First-principles data

NbWMo2Se8 [Pmm2], As substituting for Se (site 1 of 4), 1 in 16 by r2SCAN+D3(BJ) → density of states within about 0.4 eV of the Fermi energy 0.284 states/eV per atom
B1 PbSe (110), 8.6 Å thin film by hybrid DFT (HSE06) → VBM depth below vacuum 5.02 eV
SnPbZrTiO6 [Pmm2, orthorhombic] by DFT-LDA (remark: doubtful: it includes the strain energy of another functional's geometry) → energy relative to the composition-weighted average of Pb2ZrTiO6 and Sn2ZrTiO6 in their P4mm forms -0.267 meV atom⁻¹
Ge5Si9 [C2, monoclinic], neutral vacancy on the Si sublattice (V_Si) (site 2 of 5), 28-site supercell by DFT (PBE) (remark: doubtful) → net spin magnetization integrated over the cell 0.465 Bohr magnetons, maximum site-projected spin moment 0.035 Bohr magnetons
Zr4AuP [P4/mcc, tetragonal] by DFT (PBEsol) → density of states within about 0.4 eV of the Fermi energy 0.812 states/eV per atom, modulus of rigidity (Hill average) 62.56 GPa, E_Hill 163.3 GPa, elastic constant C11 213.3 GPa, elastic constant C12 114.7 GPa, elastic constant C13 101.6 GPa
Ge2SbInS5 [P3m1, trigonal], 2D form, N = 2 layers by HSE06@PBE → calculated electronic band gap 0.84 eV
InAlAsSb (11-20) [R3m, rhombohedral], 5.8 Å thin film by DFT (PBEsol) (remark: doubtful: the cell's symmetry or starting geometry may have kept it from a lower structure) → surface energy σ 0.58 J m⁻²
ZrGeO4 (010) [Cmmm, orthorhombic], 10.0 Å thin film by DFT (PBE) → conduction band minimum below the vacuum level 6.44 eV
InGa4N5 [I-4, tetragonal] by DFT (r2SCAN) → lattice constant a 7.268 angstrom, unit-cell parameter c 4.611 angstrom
MoPt, (001)-oriented film, film thickness ca. 10 Å, Miller–Bravais indices {10-10} in the hexagonal parent, Ge substitution at the outermost Pt positions by DFT-LDA → average nearest-neighbor distance 2.706 angstrom, distance between the outermost atomic planes 7.933 angstrom, substituent–host NN distance in the slab 2.704 angstrom
GeSi5N8 [Pm, monoclinic], neutral vacancy on the N sublattice (V_N) (site 5 of 8), 28-site supercell by RPBE+D3 (remark: doubtful) → calculated widest band gap in the vicinity of the Fermi level 1.027 eV
NiAg2Al3 [P4/mmm, tetragonal], neutral Al antisite on the Ni site (Al_Ni), 24-site supercell by DFT (PBE) → density of states within about 0.4 eV of the Fermi energy 0.365 states/eV per atom